{"formula": "4H-SiC", "case": "defect pair of a substitutional vanadium impurity at the Si site and a substitutional Ga impurity at the Si site, 4H polytype, charge 0, on the Si site with 4 C at 1.89 to 1.90 Å and the Si site with 4 C at 1.88 to 1.89 Å, atom: V with 4 C at 1.87 to 1.94 Å, part of the defect", "xc": "HSE06 ΔSCF on r2SCAN geometries", "remark": "such values missed their lab check, which had only other elements", "V 2p core-level binding-energy shift relative to vanadium (V) on the Si site at charge +1 [eV]": -0.52}